Calculated properties

formula & symmetry & case & lab value & functional & remark & result \\
\hline
Ba$_3$Sr$_2$Ti$_5$O$_{15}$ & C2/m & based on the r2SCAN crystal structure & Ba0.6Sr0.4TiO3 (alloy, Pm-3m): optical gap 3.1 eV (ceramic, UV-vis absorption) & r2SCAN with independent particles and HSE06's gap, where absorption reaches 1 per μm & by direct transitions alone, 0.23 eV above the indirect gap & calculated optical bandgap 3.49 eV \\
scheelite YLF & - & based on the r2SCAN crystal structure & band gap 10.0 eV (scheelite) & LAK & - & calculated direct band gap 8.76 eV \\